Computed values

* Ca3Au2Zn in Pnma: r2SCAN mean atoms-in-molecules (AIM) charge on Ca 1.36 e, mean atoms-in-molecules (AIM) charge on Au -1.85 e, mean atoms-in-molecules (AIM) charge on Zn -0.40 e